formula  space group  theory  elastic shear modulus [GPa]  modulus of elasticity in tension [GPa]
Ti3NbC  C2/m  r2SCAN  60  160
Zr5Sb4  P63/mcm  r2SCAN  51  134
monoclinic GaAlO3  C2/m  r2SCAN  96  246
Tc3FeGa4  P4/mmm  r2SCAN  59  159
ZrSbSe  Immm  r2SCAN+rVV10  53  132
CaPb15Se16  Im-3m  r2SCAN+rVV10  30  77
ScVGe  I4/mmm  r2SCAN  60  149
La2FeGaO6  P21/c  r2SCAN+U  86  223
Mg2PtGe2  C2/m  r2SCAN  28  77
ZnGeTeO6  P42nm  r2SCAN  105  269
Zn7Ta8WO28  P1  r2SCAN  54  141
Mg4PdGa  I422  r2SCAN  22  60
Ti16Sn3RuO40  P1  r2SCAN  102  262
Ru3AuAl4  Pmmm  r2SCAN  118  297
LiPd2Cu5  Pbam  r2SCAN  51  135
In7WSe20  P1  r2SCAN+rVV10  11  27
BaSiO3  P21/c  r2SCAN+rVV10  36  93
Co4Zn  I4/m  r2SCAN  72  192
PuCo2B2  I4/mmm  r2SCAN  95  233
Ti4TaGe3  P-31m  r2SCAN  80  204
Ca13Au7  R-3  r2SCAN  9  25
CoRhAs  Pnma  r2SCAN  63  172
Ac3P2S  Immm  r2SCAN  43  107
orthorhombic PdSe2  -  r2SCAN  19  49